First-principles data

AuAl2 (space group Fm-3m, cubic), self-supporting film (orientation (110), thickness 2.97 nm), 14-layer slab at 300 K, current in the [1-10] direction, from site projections within atomic spheres; DFT-r2SCAN; share of the ballistic conductance carried by surface states (over 75% of their weight within 5 Å of the surface): 13 %